## amorphous indium-zinc oxide (1:2 In:Zn), O atom (bonded to 2 In and 2 Zn; 3.50 Å from the defect) at an O vacancy (charge +2; the missing O was bonded to 1 In and 3 Zn; nearest metals Zn at 1.9 Å, Zn at 2.3 Å, In at 2.3 Å, Zn at 2.6 Å and Zn at 2.9 Å)
r2SCAN meta-GGA results
remark: such values missed their lab check; a learned potential made the glass
C_Q(¹⁷O): -1.62 MHz
ηQ: 0.87

## gas-phase ligand-exchange reaction SiH3N(CH3)2 + SiF4 → SiH2FN(CH3)2 + SiHF3
transition-state theory with Eckart tunneling on CCSD(T)//ωB97X-D3(BJ) results
remark: not checked against measurements
log₁₀[k∞(100 °C)/(cm³ molec⁻¹ s⁻¹)]: -35.2
log₁₀[k∞(200 °C)/(cm³ molec⁻¹ s⁻¹)]: -30.8
log₁₀[k∞(300 °C)/(cm³ molec⁻¹ s⁻¹)]: -28.0
log₁₀[k∞(400 °C)/(cm³ molec⁻¹ s⁻¹)]: -26.0

## deposition of solid Ni by NiCl2(g) + HCHO(g) → Ni(s) + CO(g) + 2 HCl(g)
RPBE//rev-vdW-DF2 results
remark: this method missed its lab check, putting depositions too far uphill
reaction energy (electronic): -0.61 eV
Gibbs free energy of reaction at 200 °C and 1 bar partial pressure of each gas: -1.24 eV
Gibbs free energy of reaction at 300 °C and 1 bar partial pressure of each gas: -1.34 eV
Gibbs free energy of reaction at 400 °C and 1 bar partial pressure of each gas: -1.44 eV

## amorphous In-Ga-Zn oxide (In:Ga:Zn = 3:2:1), Zn atom (bonded to 4 O at 1.92 to 1.96 Å), defect-free, quenched sample 7
LAK on r²SCAN geometries results
remark: such values missed their lab check; a learned potential made the glass
zinc-67 quadrupolar coupling C_Q: 7.8 MHz

## lone O adatom on an octahedrally coordinated (1T) PtS2 monolayer
r²SCAN+rVV10 results
dTS(ad–S), shortest, lowest-barrier hop: 1.75 Å
transition-state height above the clean surface's topmost atom, for the lowest-barrier hop: 1.13 Å
q_Bader(TS), lowest-barrier hop: -0.88 e
magnitude of the adatom's Hirshfeld magnetic moment (spin only) at the easiest hop's transition state: 0.00 Bohr magnetons

## amorphous indium-gallium oxide (1:2 In:Ga), H atom (neighbours Ga at 1.54 Å (which has 3 O); nearest O at 2.57 and 2.57 Å) at an O vacancy holding one H (charge -1; as H on metal; the missing O was bonded to 3 Ga; nearest metals Ga at 1.9 Å, Ga at 2.2 Å, Ga at 2.5 Å, Ga at 2.5 Å and Ga at 2.9 Å)
LAK on r²SCAN geometries results
remark: such values missed their lab check, which had only other elements; a learned potential made the glass; metals trap two of the electrons, and in HSE06 such forms are almost never as stable as charge +1; includes a lasting rearrangement of the glass
nuclear quadrupole coupling constant C_Q of ²H: 0.088 MHz
ηQ: 0.06

## fluorinated wurtzite ZnO(0001) with 5.6 bridging F per nm², etch step *ZnF2 + *O + HF(g) + HF(g) → *ZnF2-F + *O-H + HF(g), where F is shared with Zn and Zn (HF splitting its H-F bond over ZnF2 and O, with a second HF as the proton's relay), computational cell spanning 1.08 nm² in the surface plane
r²SCAN+rVV10 results
remark: other bonds change too; the polar slab has an unscreened field; the product isn't quite the equation's
ZPVE term in ΔEr (sep. reactants → sep. products): 0.11 eV

## beta-Ga2O3, oxygen-site carbon neighboring an oxygen monovacancy (C_O–V_O), at O sites with 3 Ga neighbors (average 1.91 Å) and 4 Ga neighbors (average 2.01 Å), spin moment 1 μB in the -1 charge state and 0 μB in the -2 charge state, with the -2 charge state in a metastable structure
HSE06 hybrid DFT results
remark: one charge is never the lowest (negative U); such values missed their lab check
Franck–Condon energy EFC in final charge state -1, from the ground-state geometry of initial charge state -2: 1.08 eV
Huang–Rhys factor S for relaxation in charge state -1 from the geometry of charge state -2: 33
effective phonon energy at charge -1, -1/-2 configuration coordinate: 27 meV
Franck–Condon energy EFC in final charge state -2, from the ground-state geometry of initial charge state -1: 1.01 eV
Huang–Rhys factor S for relaxation in charge state -2 from the geometry of charge state -1: 30
effective phonon energy at charge -2, -1/-2 configuration coordinate: 27 meV

## aluminum diffusion along the Σ5 (310)[001] symmetric tilt grain boundary in fcc rhodium
DFT (PBEsol) results
remark: the same calculation in r2SCAN missed its lab check
migration energy of the Al–vacancy pair on Rh sites along [001]: 0.96 eV
migration energy of the Al–vacancy pair on Rh sites along [1-30]: 0.96 eV
migration energy of the Al interstitial or interstitialcy along [1-30]: 2.12 eV

## Mo_W in freestanding 1L WSe2 (2H phase, biaxial strain ε = +2%)
rev-vdW-DF2 results
remark: not checked against measurements
E_f(q=0), references bcc Mo and bcc W: -0.39 eV

## m-HfO2, oxygen-site nitrogen neighboring oxygen-site sulfur (N_O–S_O), charge +1, at a 3-fold site of O, C1 symmetry, local vibrational mode: the only one
r2SCAN meta-GGA results
remark: its lab check passed, but had no case like this; may lie within the host's longitudinal optical band
Δω_harm (³²S → ³⁴S, defect S atom): -2.4 cm⁻¹

## cubic Y2O3, oxygen-site fluorine neighboring yttrium-site silicon (F_O–Si_Y), charge 0, C1 symmetry, local vibrational mode: the 2nd highest of 3
PBEsol at r²SCAN's lattice results
remark: its lab check passed, but had no case like this
harmonic vibrational wavenumber: 720 cm⁻¹

## In-Ga-Zn oxide (amorphous, 1:1:2 metal atomic ratio), O atom (of a hydroxyl; neighbours Ga at 2.07 Å (which has 5 O), In at 2.12 Å (4 O); H at 0.979 Å; 0.98 Å from the defect) at interstitial H (charge +1; as a hydroxyl; nearest metals Ga at 2.5 Å, In at 2.6 Å, In at 2.7 Å, Ga at 2.9 Å and Zn at 3.0 Å)
HSE06 ΔSCF on r²SCAN geometries results
remark: a learned potential made the glass; without the cell's charged background, about 0.2 eV higher per unit of positive charge
ΔBE(O 1s) relative to the O mean in the defect-free film: 1.55 eV

## hydroxylated α-cristobalite SiO2(101) (single silanols, 4.9 OH/nm²), band of the bend of OH bonded to Si (mixed with the motion of the slab's own bonds; the lower in wavenumber of 2 such; one mode per cell) at the reacting site after the step Ru(chd)(CO)3 → Ru(chd)(CO)2* + CO (chd = 1,3-cyclohexadiene), cell covering 1.6 square nanometres
r²SCAN+rVV10 results
remark: such values missed their lab check in r2SCAN+rVV10; the product may have lower forms
ω_harm: 861 cm⁻¹

## the aqueous cleavage of the Al-P bond of AlCl2(H2O)-PH2 (a cluster model of AlP) by H3PO4, 3 further explicit waters, etchant at 1 mol/L, a path on which the metal first binds the new group
ωB97M-V/SMD//B3LYP-D4 results
remark: this method missed its lab check; the vibrations don't confirm a saddle; the metal has fewer neighbors than in many solids, so may react far more easily than its film; the metal may hold too few waters; ωB97M-V's barriers on metals are below measured ones
Δ‡G at 25 °C (greatest increase from the reactants or any preceding local minimum): 43.8 kJ mol⁻¹
per-bond log10 TST rate (rate in s⁻¹) for 1 M etchant at T = 25 °C: 5.1

## hydroxylated α-Al2O3(0001), with 15.3 bridging OH per nm², band of the rock of CH2 bonded to two C (the higher in wavenumber of 2 such; one mode per cell) at the reacting site after the step Ru(chd)(CO)3 → Ru(chd)(CO)2* + CO (chd = 1,3-cyclohexadiene), 1.4 nm² cell
DFT (PBEsol) results
remark: such values missed their lab check in r2SCAN+rVV10; the product may have lower forms
ω_harm: 1004 cm⁻¹

## Ge(100)-(2×1), with one H on each dimer atom, O atom (in O2; bonded to O, and to Ge of the surface; one of 2 alike) of reacted O2 (inserted into a surface Ge-Ge bond), coverage 0.78 per nm²
r²SCAN+rVV10 results
remark: other products may be lower
d_O-O: 1.47 Å
O–Ge bond length to the surface: 1.83 Å
vertical offset Δz from the highest non-H atom of the pre-adsorption surface: 1.3 Å

## bare GaP(110), reaction As(CH3)3(g) → As(CH3)2* + CH3* (dissociative adsorption; As(CH3)2 goes to the P atom and CH3 to the Ga atom) at two bonded surface atoms (bare Ga and bare P), calculated in a cell of 1.25 square nanometers
transition-state theory on HSE06-D3(BJ)//r²SCAN+rVV10 results
remark: r2SCAN+rVV10 missed its lab check on barriers; a higher saddle may lie on the way
log10 of the pseudo-first-order rate constant (s⁻¹) for reaction of a free site with the gas at 1 Torr and 400 °C: -7.7
log10 of the pseudo-first-order rate constant (s⁻¹) for reaction of a free site with the gas at 1 Torr and 550 °C: -6.0
log10 of the pseudo-first-order rate constant (s⁻¹) for reaction of a free site with the gas at 1 Torr and 700 °C: -4.8
base-10 logarithm of the forward reaction rate constant (s⁻¹) from the adsorbed complex at 400 °C: -6.6
base-10 logarithm of the forward reaction rate constant (s⁻¹) from the adsorbed complex at 550 °C: -3.0
base-10 logarithm of the forward reaction rate constant (s⁻¹) from the adsorbed complex at 700 °C: -0.5

## reaction MoF6(g) + 3/2 N2H4(g) → MoN(s) + N2(g) + 6 HF(g)
optB88-vdW//rev-vdW-DF2 results
remark: this method missed its lab check, putting depositions too far uphill
reaction energy (electronic): 0.22 eV
Gibbs free energy of reaction at 200 °C and 1 bar partial pressure of each gas: -3.06 eV
Gibbs free energy of reaction at 300 °C and 1 bar partial pressure of each gas: -3.66 eV
Gibbs free energy of reaction at 400 °C and 1 bar partial pressure of each gas: -4.28 eV

## silicon (001) (clean, 2x1 reconstruction), band of the Ge-H stretch of GeH3 bonded to Si (the lower in wavenumber of 2 such; one mode per cell) at the reacting site after the step GeH4(g) → GeH3* + H* (at the two atoms of one dimer (bare Si and bare Sn)), cell covering 2.4 square nanometres
rev-vdW-DF2 results
remark: the product may have lower forms
ω_harm: 2013 cm⁻¹

## (10-10) face of AlN with all outermost Al singly NH2-terminated and all outermost N singly H-terminated, reaction N-H* + Ti(NMe2)4 → N-Ti(NMe2)3* + HNMe2 (first ligand exchange), calculated in a cell of 0.93 square nanometers
rev-vdW-DF2//r²SCAN+rVV10 results
remark: r2SCAN+rVV10 missed its lab check on barriers; other bonds change too
barrier height ΔE‡ referenced to the adsorbed reactant state: 0.60 eV
energy of the transition state with respect to the infinitely separated reactants: -0.16 eV
barrier for the reverse step from an intermediate: 0.28 eV

## H loss from adsorbed N(CH3)2 to give CH3NCH2* and H* on the Co/Si termination of CoSi(100) in the presence of preadsorbed Si (12.8 atoms nm⁻²), 1.17 nm² of surface per periodic cell
harmonic transition-state theory on rev-vdW-DF2 results
remark: this method missed its lab check on clean surfaces' barriers; the surface itself rearranges; the barrier may be too high, as the path starts above the reactants' lowest state
log10(k_rev/s⁻¹) at 300 °C, per site at unit coverages: 1.6

## one added water molecule (whole or as two hydroxyls) in amorphous In-Ga-Zn oxide (In:Ga:Zn = 2:1:2), at a site beside a void where it rests at charge 0 as two hydroxyls, with O bonded to Ga at 1.85 Å, Zn at 1.97 Å, and O bonded to Zn at 2.01 Å, In at 2.13 Å
r2SCAN meta-GGA results
remark: a learned potential made the glass; not checked against measurements, and a related check on crystals missed; one site in one model
E_2OH − E_molecule: -0.47 eV

## Al on Zn's site with added H near the interface of amorphous Al2O3 on ZnO(11-20), z = 2.3 Å into ZnO, with z = 0 at interface 1
HISS results
remark: one site in one model; not checked against measurements
ΔE(passivation) with H2 molecules as the source or sink of atoms, for εF at midgap in ZnO (negative values exothermic): -0.91 eV

## N2H4 on (CH3)3CN-precovered Mo(321) (3.0 (CH3)3CN/nm²), 1.67 nm² of surface per periodic cell
RPBE//rev-vdW-DF2 results
remark: the same calculation in rev-vdW-DF2 missed its lab check on clean surfaces; the layer has a lower arrangement that the search missed; the search may have missed a lower arrangement of the layer
E_ads (negative if bound): -0.49 eV

## vapor-phase oxidative addition (OA) step NiCl2 + N2H4 → Ni(NH2)2Cl2
ωB97M-V//ωB97X-D3(BJ) (ωB97X-V for some structures) results
remark: this method missed its lab check on transition metals' reaction enthalpies; spin-contaminated; a species has a lower, rearranged form; the path may end in a higher isomer of the product
298 K reaction enthalpy: 52.2 kJ mol⁻¹
Gibbs free energy of reaction at 100 °C and 1 bar: 113.1 kJ mol⁻¹
Gibbs free energy of reaction at 200 °C and 1 bar: 128.5 kJ mol⁻¹
Gibbs free energy of reaction at 300 °C and 1 bar: 143.3 kJ mol⁻¹
Gibbs free energy of reaction at 400 °C and 1 bar: 157.6 kJ mol⁻¹

## gaseous MgCp(NHtBu), name: (tert-butylamido)(cyclopentadienyl)magnesium
binary-encounter-Bethe (BEB) theory on G0W0 levels//ωB97X-D3(BJ) results
remark: not checked against measurements
total ionisation cross section σ_ion for 8 eV electrons: 0.0692 Å²
total ionisation cross section σ_ion for 10 eV electrons: 0.904 Å²
total ionisation cross section σ_ion for 12 eV electrons: 2.24 Å²
total ionisation cross section σ_ion for 15 eV electrons: 5.45 Å²
total ionisation cross section σ_ion for 20 eV electrons: 12.0 Å²
total ionisation cross section σ_ion for 30 eV electrons: 21.2 Å²

## SiC (space group F-43m, cubic), undissociated screw dislocation with interstitial Na at its core,, Burgers vector 1/2⟨110⟩, line along ⟨110⟩, core structure: glide set, reconstructed with a double period, one defect per 12.3 Å of line
r2SCAN meta-GGA results
remark: this method missed its lab check in Si
Eb to the dislocation (Eb > 0 attractive), EF − E_VBM = 0.28 eV: 3.84 eV
Eb to the dislocation (Eb > 0 attractive), EF − E_VBM = 1.72 eV: 4.59 eV

## gas-phase dissociative electron attachment e⁻ + As(NH2)(OtBu)2 → As(NH2)(OtBu) + OtBu⁻
PBE0-D3(BJ)//ωB97X-D3(BJ) results
remark: not checked against measurements
thermodynamic threshold (T = 0 K): 1.44 eV

## β-Si3N4(0001) slab with 6.0 NH2 and 6.0 NH surface sites per nm², reaction NH2* + H2O2 → OOH* + NH3 (surface group's replacement), calculated in a cell of 1.50 square nanometers
r²SCAN+rVV10 results
shift in the cell's dipole toward the vacuum after the step and purge of any gaseous product, referenced to the pre-step surface: -0.02 e Å

## C (space group Fd-3m, cubic), Sn dopant on the C lattice site at the Shockley partial with 90° between its line and Burgers vector, Burgers vector 1/6⟨112⟩, line along ⟨110⟩, glide plane (111), core structure: glide set, with the double-period reconstruction, one defect per 10.1 Å of line
r2SCAN meta-GGA results
remark: this method missed its lab check in Si; the core shifts or is rebuilt, so it depends on the defects' spacing
Eb to the dislocation (Eb > 0 attractive), EF − E_VBM = 0.01 eV: 5.06 eV
Eb to the dislocation (Eb > 0 attractive), EF − E_VBM = 3.88 eV: 6.26 eV

## amorphous In-Ga-Zn oxide (In:Ga:Zn = 3:1:1), Ga atom (neighbours O at 1.89, 1.95, 2.04, 2.05, 2.08 and 2.22 Å; nearest metal Ga at 2.89 Å; 6.03 Å from the defect) at an O vacancy holding one H (charge 0; as H on metal; the missing O was bonded to 2 In and 2 Zn; nearest metals Zn at 1.9 Å, In at 2.3 Å, In at 2.3 Å, Zn at 2.5 Å and Zn at 3.1 Å)
r2SCAN meta-GGA results
remark: a learned potential made the glass; it may ionize in a larger cell; this form is never the stable one in HSE06
integrated s spin density within the atom's PAW sphere: 0.008 electrons
atomic p spin population (PAW sphere): 0.004 electrons
d contribution to the atomic spin moment inside the PAW sphere: 0.001 electrons